Computed values

H adatom on Mo(321) already carrying 2.7 CH2CHCH2 species/nm², simulation cell of 1.11 nm² in the surface plane
functional: RPBE//rev-vdW-DF2
remark: the same calculation in rev-vdW-DF2 missed its lab check on clean surfaces
reaction energy of formation from gaseous H2: -0.57 eV
weakening of adsorption relative to the clean surface (positive if weaker): 0.11 eV

Si dangling bond (backed by two O and one Si) with Al in place of the Si near the interface of SiO2 on Si0.75Ge0.25(110) strained to Si, 1.4 Å into the a-SiO2 from interface 1
functional: HISS
remark: one site in one model; shallow levels aren't counted
thermodynamically stable charge state for all Fermi levels in the Si0.75Ge0.25 gap: 0.00 e

amorphous Ga-Zn mixed oxide with a molar Ga-to-Zn ratio of 1:1, O atom (bonded to 2 Ga and 1 Zn; 3.70 Å from the defect) at an O vacancy holding one H (charge -1; as H on metal; the missing O was bonded to 2 Ga and 1 Zn; nearest metals Ga at 1.7 Å, Ga at 2.0 Å, Zn at 2.2 Å, Ga at 3.6 Å and Ga at 3.6 Å)
functional: HSE06 on r²SCAN geometries
remark: such values missed their lab check; a learned potential made the glass; metals trap two of the electrons
¹⁷O quadrupolar coupling constant C_Q: 5.91 MHz

W(110) (clean), band of the C-C stretch of CH3 bonded to C (mixed with the rock of CH3 bonded to C; skeletal bend at S bonded to C and three W; one mode per cell) at the reacting site after the step EtSH → SEt* + H* (EtSH dissociates at a bond to H), lateral cell size 1.1 nm²
functional: DFT (PBEsol)
remark: such values missed their lab check in r2SCAN+rVV10; the product may have lower forms
harmonic vibrational wavenumber ν̃: 1044 1/cm

zircon-type HfO4Si, nitrogen incorporated on the oxygen sublattice complexed with boron incorporated on the silicon sublattice, spin-1/2 center with charge -1, near-Cs symmetry
functional: PBEsol on HSE06 geometries
net unpaired spin on all boron atoms combined: 0.00 electrons
net unpaired spin on all hafnium atoms combined: 0.01 electrons
net unpaired spin on all nitrogen atoms combined: 0.80 electrons
net unpaired spin on all oxygen atoms combined: 0.19 electrons
net unpaired spin on all silicon atoms combined: 0.00 electrons

hydroxylated α-cristobalite SiO2(101) (single silanols, 4.9 OH/nm²), band of the O-H stretch of OH bonded to Hf and Ta (one mode per cell) at the reacting site after the step Ta-O-H* + HfCl4 → Ta-O-HfCl3* + HCl (earlier: TaCl5 binds at O-H and loses Cl as HCl, then H2O replaces the grafted group's Cl with OH, releasing HCl (four times)), lateral cell size 1.6 nm²
functional: r²SCAN+rVV10
remark: the product may have lower forms
d_avg of the bonds involved in the stretching mode: 0.961 Å
k_∥ (Cartesian, interatomic, along the bond): 49.5 eV/Å²

the aqueous equilibrium [ScF2(H2O)4]⁺ ⇌ [ScF2(OH)(H2O)3] + H⁺
functional: DLPNO-CCSD(T)/CBS//B3LYP-D4 plus ωB97M-V/SMD solvation with no outer waters and a literature proton hydration energy
remark: the same calculation in ωB97M-V/SMD missed its lab check; the method's mean absolute error on like measurements is 4.4 log units
pKa (25 °C): 6.7

InGaZnO4 quenched into the amorphous state at 3 K ps⁻¹, In atom (bonded to 5 O; 3.80 Å from the defect) at interstitial H (charge -1; as H on metal; nearest metals In at 1.8 Å, Zn at 2.5 Å, Ga at 2.9 Å, In at 3.1 Å and Ga at 3.1 Å)
functional: r2SCAN meta-GGA
remark: such values missed their lab check, which had only other elements; a learned potential made the glass; usually not the lowest form at this charge; includes a lasting rearrangement of the glass
¹¹⁵In quadrupolar coupling constant C_Q: -223 MHz
η_Q: 0.76

4H-SiC (space group P63mc), Mg on Si's site next to P on C's site, 4H polytype, charge 0, spin 1/2, on the quasi-cubic site of C and the quasi-cubic site of Si, about Cs symmetry, nucleus: C with 4 Si at 1.88 to 1.90 Å, 2.83 Å from the atom with the most spin, mean of 2 alike
functional: r²SCAN on HSE06 geometries
remark: in a test radical the isotropic part was over 25% off the all-electron value
A_iso(¹³C): 15.3 MHz
dipolar ¹³C hyperfine coupling constant T (A∥ = a_iso + 2T): 7.12 MHz

clean wz-ZnO(10-10) surface, F atom (bonded to Mo; F-Mo 1.85 Å) of intact adsorbed MoF6, 0.75 nm⁻² coverage
functional: PBEsol ΔSCF on r²SCAN+rVV10 geometries
remark: not checked against measurements; at best metastable, as a reacted form is lower; a bond of the surface opens; less sure, as electrons probably drifted into a level that the hole pulls down
F 1s core-electron binding energy shift (ΔCEBE) relative to F bound to Mo in an isolated MoF6 molecule: -3.63 eV

amorphous In-Zn mixed oxide with a molar In-to-Zn ratio of 1:2, O atom (bonded to 4 Zn at 1.95 to 2.10 Å), defect-free, melt-quenched sample 6
functional: HSE06 on r²SCAN geometries
remark: such values missed their lab check; a learned potential made the glass
¹⁷O quadrupolar coupling constant C_Q: 2.03 MHz

amorphous In-Zn mixed oxide with a molar In-to-Zn ratio of 5:1, In atom (with a share of the trapped electrons; neighbours O at 2.07, 2.15, 2.26, 2.33 and 2.37 Å; nearest metal In at 2.89 Å; 4.11 Å from the defect) at interstitial H (charge -1; as a hydroxyl; nearest metals In at 2.5 Å, In at 2.5 Å, In at 2.6 Å, In at 2.9 Å and In at 2.9 Å)
functional: HSE06 ΔSCF on r²SCAN geometries
remark: not checked against measurements; a learned potential made the glass; the structure isn't a minimum in HSE06; it may ionize in a larger cell; metals trap two of the electrons, and in HSE06 such forms are almost never as stable as charge +1; includes a lasting rearrangement of the glass; without the cell's charged background, about 0.2 eV higher per unit of positive charge
core-electron binding energy shift ΔCEBE of In 3d from the In mean in the defect-free film: -0.58 eV

LuSi (space group Cmcm), lutetium vacancy complexed with a nitrogen interstitial defect, in a hole beside the vacant site
functional: r2SCAN meta-GGA
remark: not checked against measurements; probably only metastable against splitting into two defects
formation energy relative to the most stable N site in the extreme Lu-rich limit, where a native defect has zero formation energy: 5.41 eV
formation energy relative to the most stable N site in the extreme Si-rich limit, where a native defect has zero formation energy: 0.96 eV
formation energy above that of the most favorable N site, for chemical potentials at the middle of their allowed range: 2.74 eV

(Zn + Sb)-doped rutile TiO2 (12-f.u. cell, Ti sites substituted with 4 Zn and 8 Sb), lowest-energy configuration found, zero stress, space group P42/mnm, axes of the ideal rutile cell with a ≤ b
functional: PBEsol on r²SCAN+rVV10 geometries
remark: this method missed its lab check
aa component of the electronic dielectric tensor: 4.62
high-frequency dielectric constant along b: 4.62
ε^∞_cc: 4.94

H2SO4 attack on a Ti(OH)3-OTi(OH)3 cluster representing TiO2 with Ti–O bond rupture in aqueous medium, 3 additional explicit water molecules, 1 M preassociated etchant, incoming ligand binds to the metal first
functional: ωB97M-V/C-PCM//B3LYP-D4
remark: this method missed its lab check; the change with temperature is unreliable; the metal has fewer neighbors than in many solids, so may react far more easily than its film; the metal may hold too few waters; ωB97M-V's barriers on metals are below measured ones; forms with a further bridge, which can be much lower, were left out
lg(k/s⁻¹) per bond from Eyring theory at 80 °C and c(preassociated etchant) = 1 mol/L: 6.7
lg(k/s⁻¹) per bond from Eyring theory at 160 °C and c(preassociated etchant) = 1 mol/L: 7.6

missing Si atom near the SiO2/4H-SiC(1-100) interface, in 4H-SiC, 3.8 Å from interface 2, site coordinated by 4 C
functional: r2SCAN meta-GGA
remark: one site in one model; the same calculation in HSE06 missed its lab check
effective correlation energy U_eff at charge state -2: 0.50 eV
effective correlation energy U_eff at charge state -3: 0.45 eV

MgO (space group Fm-3m), boron incorporated on the magnesium sublattice complexed with boron incorporated on the magnesium sublattice, charge -1, spin 1/2, about C2v symmetry, nucleus: O with 1 B at 1.44 Å and 4 Mg at 1.97 to 2.23 Å, 1.44 Å from the atom with the most spin, mean of 2 alike
functional: r²SCAN on HSE06 geometries
¹⁷O nuclear quadrupole coupling e²Qq/h: -4.39 MHz
net spin within the atom's Voronoi cell: 0.036 electrons

W_Ga defect near the interface between amorphous HfO2 and the amorphous InGa3Zn2O8 beneath it, 0.9 Å from interface 2 in a-InGa3Zn2O8, coordinated by 4 O
functional: HSE06 hybrid DFT
remark: one site in one model; one charge is only metastable; the glass itself may hold the carrier; includes a wider rearrangement of the stack; includes rebonding
1D configuration coordinate offset ΔQ, charge states +2/0: 18.4 amu^½ Å

transition state of the gas-phase protolysis Ru(dmpd)2 + HI → Ru(dmpd)I + Hdmpd, singlet path, step 2 of 2; Hdmpd: 2,4-dimethyl-1,3-pentadiene, dmpd: 2,4-dimethylpentadienyl
functional: ωB97X-D3(BJ)
absolute frequency of the imaginary mode: 139 1/cm
Σq_Hirshfeld (atoms of reactant 1): 0.53 e

amorphous Ga-Zn mixed oxide with a molar Ga-to-Zn ratio of 5:1, O atom (bonded to 2 Ga and 1 Zn; 3.88 Å from the defect) at an O vacancy with one H 2.4 Å away (charge -1; as H on metal; the missing O was bonded to 3 Ga; the metals nearest to the vacant site are Ga at 1.5 Å, Ga at 1.7 Å, Ga at 2.1 Å, Ga at 3.1 Å and Zn at 3.4 Å)
functional: HSE06 on r²SCAN geometries
remark: such values missed their lab check; a learned potential made the glass; metals trap two of the electrons
¹⁷O quadrupolar coupling constant C_Q: 5.98 MHz

N2O* on hfac-precovered Ir(111) (1.9 hfac/nm²), 1.61 nm² cell, hfac: hexafluoroacetylacetonate
functional: rev-vdW-DF2
remark: this method missed its lab check on clean surfaces; the clean surface's cell may differ in width
weakening of adsorption relative to the clean surface (positive if weaker): 0.12 eV

Si-C bond rupture in the SiF3-C2H5 model cluster by HF2⁻(aq), representing a pristine or plasma-processed low-k film, associative attack at 1 molar etchant, with 3 more water molecules included explicitly
functional: DLPNO-CCSD(T)/CBS//B3LYP-D4 plus ωB97M-V/SMD solvation
remark: this method missed its lab check
Gibbs free energy of activation ΔG‡ at 25 °C for the greatest climb from the reactants or any previously reached minimum: 123.4 kJ mol⁻¹
base-10 logarithm of the per-bond Eyring rate in s⁻¹ at 25 °C and an etchant concentration of 1 mol L⁻¹: -8.8

originally bare Cu2O(111) in which 7.3 O per nm² were replaced by 2 Cl apiece, reaction O(surface) + Cl2(g) → 2 Cl(surface) + 1/2 O2(g), lateral cell area of 1.24 nm²
functional: r²SCAN+rVV10
remark: not checked against measurements; a rebuilt layer, which a real surface needn't reach
average reaction energy from zero to this coverage: -1.40 eV

Al3Pt2 (space group P-3m1), suspended 1.18 nm diameter [2-1-10]-oriented nanowire, 29-atom Al17Pt12 repeat unit, axial transport at 300 K, atomic-sphere projection
functional: r2SCAN meta-GGA
remark: partly reconstructed from the ideal cut
ballistic conductance fraction at undercoordinated sites: 79.0 %

WF6/InAs(110), clean surface, molecular adsorbate, areal density 0.64 nm⁻²
functional: HSE06-D3//r²SCAN+rVV10
remark: the same calculation in r2SCAN+rVV10 missed its lab check
ΔE_ads (negative means binding): -0.68 eV

WF6 on InP(100) (2×2) with P dimers each bearing a single H, molecular adsorbate, areal density 0.72 nm⁻²
functional: r²SCAN+rVV10
distortion energy of the surface on adsorption: 0.27 eV
distortion energy of the adsorbate, E_dist,ads: 1.39 eV
interaction energy of adsorbate and substrate frozen in their adsorbed geometries: -2.27 eV
E_ads,nl (nonlocal dispersion part of the adsorption energy): -0.34 eV

protolytic elimination of HI from SiH2I2 + HN(CH3)2 to form SiH2IN(CH3)2 in the gas phase
functional: collision-limit rate theory on CCSD(T)//ωB97X-D3(BJ)
remark: the same calculation in ωB97M-V missed its lab check on rates; no saddle was found, and the real rate may be far lower
log10 of an upper limit on the rate constant (cm³ molecule⁻¹ s⁻¹) at 100 °C in the high-pressure limit: -11.0
log10 of an upper limit on the rate constant (cm³ molecule⁻¹ s⁻¹) at 200 °C in the high-pressure limit: -10.9
log10 of an upper limit on the rate constant (cm³ molecule⁻¹ s⁻¹) at 300 °C in the high-pressure limit: -10.8
log10 of an upper limit on the rate constant (cm³ molecule⁻¹ s⁻¹) at 400 °C in the high-pressure limit: -10.7

cubic AlP, hydrogen interstitial defect, [defect] = 1×10²⁰ cm⁻³, q = -1, ignoring scattering from mobile carriers
functional: r²SCAN + T-matrix and Boltzmann transport
remark: this method missed its lab check on dopants that give free carriers; the defect's scattering is probably a little low
phonon heat conductivity at a temperature of 200 K: 68.4 W/(m K)
phonon heat conductivity at a temperature of 400 K: 38.5 W/(m K)
phonon heat conductivity at a temperature of 600 K: 27.2 W/(m K)

otherwise clean GaN(11-20), reaction H2O(g) + Cl* → OH* + HCl(g) (exchange with a surface group; the molecule's H atom bonds to the surface group's Cl atom, and the rest of the molecule stays on the surface) at a surface Ga atom, a neighbouring N bears H, 1.14 nm² cell
functional: r²SCAN+rVV10
zero-point vibrational energy (ZPVE) correction to the adsorption energy prior to reaction: 0.11 eV
zero-point vibrational energy (ZPVE) correction to the energy of reaction, from separated reactants to separated products: -0.04 eV

unmodified tantalum (110), ordered monolayer of the thiol C12H23F3S (R-SH → RS* + ½ H2, R = 12,12,12-trifluorododecyl), coverage 4.35 molecules nm⁻², 1 per surface cell
functional: BEEF-vdW on rev-vdW-DF2 geometries
remark: this kind of calculation missed its lab check; such changes were mostly too negative
work function shift relative to the uncoated surface: -1.03 eV

m-O2Zr, sulfur incorporated on the oxygen sublattice, charge -1, spin 1/2, on the O site with 3 Zr at a mean 2.09 Å, about C1 symmetry, nucleus: Zr with 7 O at 2.03 to 2.32 Å, 4.0 Å from the atom with the most spin
functional: PBEsol on HSE06 geometries
remark: hardly checked against measurements for such a metal; much of the isotropic part may be the PAW potential's error; the isotropic part is numerically unsure by about 3 MHz; the orbital term is left out, and may be large; the isotropic part lacks core polarization
a_iso(⁹¹Zr): 2.50 MHz

AlGa3P4 (space group P-43m), calcium incorporated on the aluminum sublattice, ordered alloy
functional: DD-RSH-CAM
shortest Ca–P separation, defect charge 0: 2.66 Å
calcium displacement from the lattice site in the 0 charge state: 0.35 Å
shortest Ca–P separation, defect charge -1: 2.64 Å
calcium displacement from the lattice site in the -1 charge state: 0.04 Å